DFT results

We ran PW91 on BeGeAs2(11-20) (R3m, rhombohedral) (5.7 Å film) (remark: doubtful: it includes the strain energy of another functional's geometry) and found that its E_surf is 0.7 J m-2.
We ran PBE on a neutral O vacancy in Na5CoSO2 (P4/mmm, tetragonal) (36-atom cell) and found that its maximum host-atom displacement is 0.108 Å.
When Ti2SiGe (Pmmm, orthorhombic) is calculated with PET-MAD-S 1.6 (machine-learned potential), the Hill-averaged shear modulus GH is 32.96 GPa and the Young's modulus (Voigt–Reuss–Hill average) is 90.87 GPa.
When Al12As9SbP2 (Pm, monoclinic) is calculated with HSE06, the calculated width of the largest electronic gap close to EF is 1.967 eV and the calculated ε(lowest unoccupied) − ε(highest occupied) is 1.967 eV.
When a neutral Se antisite on the S site in MgCdSSe (P3m1, trigonal) (36-atom cell, from the pure elements) is calculated with RPBE (remark: doubtful: it includes the strain energy of another functional's geometry), the formation enthalpy is 0.3 eV.
We ran PBEsol on P at the C position (next to 1 Si and 3 V) in VSiC2 (P3m1, trigonal) (25% P) and found that its mean density of states in a window of roughly ±0.4 eV centred on EF is 0.621 states/eV per atom, its spin polarization ratio near the Fermi energy is 3.30 %, its net spin magnetization integrated over the cell is 0.413 Bohr magnetons and its highest spin moment of any atom is 0.225 Bohr magnetons.
We ran rev-vdW-DF2 on a sheet of Ge2SeTe (P21/m, monoclinic) (1 layer) and found that its ionization energy is 4.6 eV.
We ran HSE06 on Fe at the W position (next to 4 S and 2 Se) in W2S3Se (C2/m, monoclinic) (1 in 8) and found that its net spin magnetization integrated over the cell is 2 Bohr magnetons and its highest spin moment of any atom is 2.982 Bohr magnetons.